Computed values

With r2SCAN, we obtain for Co_Al at the Σ5(310)[001] STGB in RuAl (CsCl structure) (solute concentration per unit boundary area: 3.55 nm⁻²) a shortest Co-Al distance of 2.40 Å, a shortest Co-Ru distance of 2.51 Å, a shortest Co-Co distance of 2.98 Å, a Bader charge of the Co solute of -0.14 e, an expansion normal to the boundary, relative to the clean one of -0.09 Å and a magnetic moment of the Co solute of 1.89 μB.